First-principles data

Formula & Space group & System & Method & Result \\
\hline
trigonal TiNbAlC & P$\bar{3}$m1, No. 164 & -1.2% axial strain in the [1$\bar{1}$00] direction & DFT (LDA) & lattice constant a 3.021 Å; lattice constant c 13.69 Å; density 5.481 g/cm³; mean distance to the nearest neighbour 2.288 Å; shortest distance from Nb to its first shell of neighbours 2.139 Å; longest distance from Nb to its first shell of neighbours 2.149 Å \\
tetragonal Sr$_{2}$Pb$_{2}$ZrSnTi$_{2}$O$_{12}$ & I4mm, No. 107 & (110) plane strained biaxially by -1% & DFT-PBEsol & lattice constant a 5.643 Å; lattice constant c 16.12 Å; density 7.037 g/cm³; mean distance to the nearest neighbour 2.089 Å; shortest distance from Ti to its first shell of neighbours 1.813 Å; longest distance from Ti to its first shell of neighbours 2.025 Å \\